First-principles data

crystal; case; method; remark; migration energy of the Ti–vacancy pair on Cu sites along [-101] [eV]; migration energy of the Ti–vacancy pair on Cu sites along [1-21] [eV]
Ti diffusion along the coincidence interface of Cu(111) with N-terminated TiN(111); matched at 4:3 surface cells, rotated by 30°, TiN strained by -2.4% and -2.4%; DFT (r2SCAN); "this method missed its lab check; an idealized interface"; 1.85; 1.85